DFT results

In the lab, Si (Fd-3m) shows a surface energy of 1.81 J/m² (single crystal, (110) face, double cantilever beam). According to SCC-DFTB (tight binding), the (110) surface plane of silicon-II (t_film = 10.2 Å) has a surface formation energy of 1.10 J/m^2.